Calculated properties

Q: What does r²SCAN+rVV10 give for the short-circuited Pt/o-Hf₀.₅Zr₀.₅O₂/Pt heterostructure (polar Pca2_1 phase, all layers (111)-oriented) (6 cation planes thick, ordered alloy, fcc Pt strained to fit the film, abrupt single-domain model, polarization counted from cubic fluorite, with Y in place of all the outermost cations and 1/2 O removed for each outermost cation at its top interface, polarized toward the top interface, at the interface that the polarization points away from) (remark: not checked against measurements; an electrode reconstructed)?
A: The N_contacts/A for O(film)–Pt(electrode) is 6.6 per nm², the minimum d(O–Pt) across the interface (film O, electrode Pt) is 2.01 angstrom, the average O(film)–Pt(electrode) bond length is 2.11 angstrom, the N_contacts/A for Hf(film)–Pt(electrode) is 13.3 per nm², the minimum d(Hf–Pt) across the interface (film Hf, electrode Pt) is 3.07 angstrom and the average Hf(film)–Pt(electrode) bond length is 3.45 angstrom.